First-principles data

| Formula | Case | Functional | Result |
|---|---|---|---|
| gas-phase protolysis TaH3Cp2 + CH3C(O)OH → TaH3(CH3C(O)O)Cp + CpH | - | ωB97X-D3(BJ) | length of the reacting Ta–C bond in the first reactant 2.38 angstrom; first-reactant Mayer bond order for the Ta–C bond that undergoes reaction 2.00; Hirshfeld atomic charge on tantalum in reactant 1 0.25 e; H–O bond length (reacting bond, second reactant) 0.97 angstrom; Mayer bond order of the reacting H-O bond in the second reactant 0.95 |
| encounter complex in the gas-phase protolytic reaction of Ta(CH3)3Cl2 with PH3 yielding Ta(CH3)2(PH2)Cl2 and CH4 | spin multiplicity 1 | ωB97X-D3(BJ) | r_Ta–C (bond cleaved in the reaction) 2.19 angstrom; Mayer bond order of the reaction's scissile Ta–C bond 1.05; r_H–P (bond cleaved in the reaction) 1.41 angstrom; Mayer bond order of the reaction's scissile H–P bond 0.96; r(Ta–P) for the bond made in the reaction 2.60 angstrom; MBO(Ta–P) for the bond formed during the reaction 0.65 |